Simulation summary

cubic LiNbRhGa (F-43m) was studied in GGA-PBEsol, where its E_f equals -0.5 eV per atom.
orthorhombic NbAsS (Immm) was studied in LDA, where its mean atomic volume equals 17 Å³ per atom.
LiBa2AgP2 (P-6m2) was studied in OFR2, where its computed E_g^dir equals 0.945 eV.
Within r²SCAN, Nb3Co2Cu (P-3m1) is found to have a lowest zone-centre optic mode frequency (negative when imaginary) of 114.2 cm^-1.
Ta4CN3 (P2/m) was studied in LDA, where its DOS within ~0.2 eV of E_F equals 0.301 states/eV per atom.
cubic calcium monoaluminate (Fd-3m) was studied in r²SCAN+D3(BJ), where its ε_s equals 9.
monoclinic SnPtS2Se2 (C2) was studied in HISS, where its computed band gap equals 0.6 eV.
Within GGA-PBEsol, trigonal RbCaSbCl6 (P312) is found to have an E_f of -1.7 eV per atom.
Hf2Ir2BiSb (P-4m2) was studied in HSE06, where its unit-cell edge length a equals 4.483 angstrom, its c equals 6.342 angstrom, its mass per unit volume equals 13.97 g/cm^3 and its mean NN distance equals 2.738 angstrom.
Within PET-OMat-S (machine-learned potential), TaMoGa (I4mm) is found to have a Voigt–Reuss–Hill shear modulus of 88.94 GPa, an E_Hill of 229.3 GPa, a C11 of 268.6 GPa, a C12 of 142.9 GPa, a C13 of 122.9 GPa and a C33 of 316.2 GPa.
MgCdZn3Se5 (Imm2) was studied in GGA-PBEsol, where its lowest zone-centre optic mode frequency (negative when imaginary) equals 38.59 cm^-1.
WC-type ruthenium monoboride (+3.6% biaxial strain in the (11-20) plane, other dimensions held) was studied in HSE06, where its DOS within ~0.2 eV of E_F equals 0.219 states/eV per atom, its mean Fermi velocity ⟨v_F⟩ equals 8.150 10⁵ m/s, its energy relative to the unstrained structure equals 63.87 meV per atom and its mean in-plane stress σ_∥ (positive = tensile) equals 26.56 GPa.
Within r²SCAN, Y3GaN (Pm-3m) is found to have a DOS within ~0.2 eV of E_F of 0.367 states/eV per atom, a direction-averaged Drude plasma frequency of 3.234 eV and a (ρλ)_avg over directions of 22.63 10⁻¹⁶ Ω m².
tetragonal Na3H2F (I4/mmm) was studied in GGA-PBEsol, where its E_f equals -1.0 eV per atom.
Within r²SCAN+rVV10, Ti2Mo2Se5Te3 (P3m1) (on the lattice of W2Mo2Se5Te3) is found to have a mean NN distance of 2.578 angstrom and an average Ti-site bond length (6 nearest neighbors) of 2.632 angstrom.
rhombohedral HgPb3Se3Te (R3m) (at 8 GPa) was studied in PET-OMAD-S (machine-learned potential), where its lowest zone-centre optic mode frequency (negative when imaginary) equals 33.51 cm^-1.
Within rVV10, trigonal SnWSe2Te2 (P3m1) is found to have a mean atomic volume of 27 Å³ per atom.
Within GGA-PBEsol, PbZn3Se2Te2 (Amm2) (remark: doubtful) is found to have an ε_s of 18.
Within r²SCAN, cubic Mn3Ga (Fm-3m) (remark: without LO-TO splitting) is found to have a maximum zone-center phonon frequency (no LO-TO splitting) of 218 cm^-1.
orthorhombic CoCu (Amm2) was studied in EAM (force field) (remark: without LO-TO splitting), where its maximum zone-center phonon frequency (no LO-TO splitting) equals 297 cm^-1.
Within GGA-PBEsol, tetragonal ordered Hf0.5Zr0.5O2 (P-4m2) is found to have a lowest zone-centre optic mode frequency (negative when imaginary) of 98.33 cm^-1, an orientation-averaged phonon thermal conductivity at 300 K of 4.115 W/m-K, a phonon thermal conductivity perpendicular to the c-axis at 300 K of 4.488 W/m-K, a κ_ph ∥ c at 300 K of 3.371 W/m-K and an isotopically pure lattice thermal conductivity κ_pure at 300 K, averaged over x, y and z of 4.121 W/m-K.
orthorhombic HgSnBiP (I212121) (on the lattice of HgSnBiAs) was studied in PET-OMat-S (machine-learned potential), where its lowest zone-centre optic mode frequency (negative when imaginary) equals 22.86 cm^-1.
Within vdW-DF-C09, orthorhombic Ge8SiC (Imm2) is found to have a DOS within ~0.2 eV of E_F of 0.101 states/eV per atom.
trigonal ordered Mg1.5Hg0.5PbS3 (P3m1) was studied in PET-OMat-S (machine-learned potential), where its E_f equals -0.8 eV per atom.
orthorhombic ZrAuAl (Amm2) was studied in HSEsol, where its mean atomic volume equals 18 Å³ per atom.
tetragonal Ti5SnIn2O2 (I4/mmm) was studied in r²SCAN, where its mass per unit volume equals 6.420 g/cm^3, its mean NN distance equals 2.284 angstrom, its unit-cell edge length a equals 5.802 angstrom, its c equals 9.522 angstrom, its average distance between Ti and its 2 nearest neighbours equals 2.067 angstrom and its average distance between Sn and its 2 nearest neighbours equals 2.819 angstrom.
trigonal Ba2PI (P-3m1) was studied in r²SCAN (remark: doubtful: two programs disagree under PBEsol), where its orientation-averaged phonon thermal conductivity at 300 K equals 1.617 W/m-K, its phonon thermal conductivity perpendicular to the c-axis at 300 K equals 1.892 W/m-K, its κ_ph ∥ c at 300 K equals 1.066 W/m-K and its isotopically pure lattice thermal conductivity κ_pure at 300 K, averaged over x, y and z equals 1.620 W/m-K.
IrPdCuAl (F-43m) (-0.5% uniaxial strain along [110]) was studied in HSE06, where its DOS within ~0.2 eV of E_F equals 0.270 states/eV per atom, its mean Fermi velocity ⟨v_F⟩ equals 7.397 10⁵ m/s, its energy relative to the unstrained structure equals 0.252 meV per atom and its stress along the uniaxial loading direction (positive for tension) equals -1.152 GPa.
Within HSE06, tetragonal BaMgGaSn2 (I-4m2) is found to have a mean atomic volume of 29 Å³ per atom.
Within AM05, tetragonal Al3NAs2 (I-4m2) (-0.75% uniaxial strain along [110]) is found to have a mean atomic volume of 18 Å³ per atom.
Within PET-MAD-S 1.6 (machine-learned potential), monoclinic PNO (Cc) is found to have a mean atomic volume of 13 Å³ per atom.
tetragonal silver tetraiodocadmate (P-42m) was studied in r²SCAN+D3(BJ)-ATM, where its lowest zone-centre optic mode frequency (negative when imaginary) equals 24.13 cm^-1, its average high-frequency dielectric constant equals 4.436, its direction-averaged n(0) equals 2.106 and its refractive index difference n_e − n_o equals 0.007.